triclinic In₃AlFe₆Si₆ in P1, #1 | PBE0 (remark: doubtful: it includes the strain energy of another functional's geometry) | energy of mixing from Fe3Al2Si3 and Fe3In2Si3 in the P-1 structure: 2.417 meV/atom
triclinic InAl₃Fe₆Si₆ in P1, #1 | PBE0 (remark: doubtful: it includes the strain energy of another functional's geometry) | energy of mixing from Fe3Al2Si3 and Fe3In2Si3 in the P-1 structure: -4.714 meV/atom